- hydrogen-terminated germanium (110) with one Ge-H bond per top-layer atom, etch step (*Ge)(*GeH)2Ge(OH) + H2O(g) + NH3(g) → (*Ge)(*GeH)Ge(OH)2 + *GeH2 + NH3(g) (H2O breaking the Ge-Ge chain bond, with NH3 as the proton's relay), A_cell = 1.36 nm²: HSE06-D3(BJ)//r2SCAN+rVV10 (remark: its k-points omit Γ, so the gap may be too wide) lowest unoccupied energy level of the slab relative to vacuum after the reaction step and removal of any gaseous product -2.88 eV